DFT results

| Compound | Case | Method | Remark | C_Q (e²qQ/h) of ²H [MHz] | Electric field gradient asymmetry parameter |
|---|---|---|---|---|---|
| InGaZnO4 quenched into the amorphous state at 3 K ps⁻¹ | H atom (of a hydroxyl; nearest O at 0.999 and 1.60 Å; its O has Zn at 1.93 Å (which has 4 O), Zn at 2.04 Å (4 O), In at 2.23 Å (6 O)) at interstitial H (charge -1; as a hydroxyl; nearest metals Ga at 2.3 Å, Zn at 2.5 Å, Zn at 2.6 Å, In at 3.0 Å and Zn at 3.1 Å) | LAK on r²SCAN geometries | such values missed their lab check, which had only other elements; a learned potential made the glass; it may ionize in a larger cell; metals trap two of the electrons, and in HSE06 such forms are almost never as stable as charge +1 | 0.186 | 0.09 |